Computed values

formula; space group; functional; volume [Å³/atom]
TaNb₂N₃; R32, rhombohedral; optB88-vdW; 11